First-principles data

- Ti2CuSn (space group Ama2): r²SCAN highest magnetic moment on any atom 0.94 μ_B, μ_0M 0.00 T, spin polarization ratio at the Fermi energy (absolute value) 0.00 %, E(lowest non-FM order) − E(FM) -29 meV per magnetic atom